Computed values

N3≡Ga• + SH near the polar-face SiO2/GaN interface, SiO2/GaN interface 1, gallium-polar (0001) orientation of the GaN, 0.7 Å into the GaN
functional: HSE06
remark: one site in one model; the site was built around H, so may be tight; a lower structure may be missing; the passivant also bonds to other atoms; its depth differs with its charge; not checked against measurements
energy released on binding a free SH radical (positive if bound), charge 0 throughout: 3.00 eV
SH-radical binding energy, positive if bound, Fermi level at the gap center of GaN: 1.60 eV
energy released on binding a free SH radical, EF at the CBM of GaN: 3.00 eV

Ga dangling bond (backed by three N) with added SH near the interface of HfO2 on GaN(0001), HfO2/GaN interface 1, gallium-polar (0001) orientation of the GaN, 0.7 Å into the GaN
functional: HISS
remark: one site in one model; the site was built around H, so may be tight; a lower structure may be missing; the passivant also bonds to other atoms; its depth differs with its charge; not checked against measurements
energy released on binding a free SH radical (positive if bound), charge 0 throughout: 3.53 eV
energy released on binding a free SH radical, EF at the VBM of GaN: 2.87 eV
SH-radical binding energy, positive if bound, Fermi level at the gap center of GaN: 2.21 eV
energy released on binding a free SH radical, EF at the CBM of GaN: 3.32 eV

As dangling bond (backed by one As, one Ga and one In) with added SH near the interface of Al2O3 on As-terminated In0.5Ga0.5As(001), 1.3 Å deep in In0.5Ga0.5As, measured from interface 2, its As-terminated (001) bottom face adjoining Al2O3
functional: HISS
remark: one site in one model; the site was built around H, so may be tight; a lower structure may be missing; the passivant doesn't stay bonded at the defect; the defect moves or rebonds away from this site; its depth differs with its charge; not checked against measurements
energy released on binding a free SH radical (positive if bound), charge -1 throughout: 1.27 eV
energy released on binding a free SH radical, EF at the CBM of In0.5Ga0.5As: 1.41 eV

V_O with SH added, near the amorphous Al2O3/amorphous InGaZnO4 interface, distance from interface 1 into the amorphous Al2O3: 0.6 Å
functional: HISS
remark: one site in one model; a lower structure may be missing; the passivant doesn't stay bonded at the defect; includes a wider rearrangement of the stack; its depth differs with its charge; not checked against measurements
binding energy of SH relative to the free radical (Fermi energy at the centre of the band gap of amorphous InGaZnO4, positive if favourable): 0.42 eV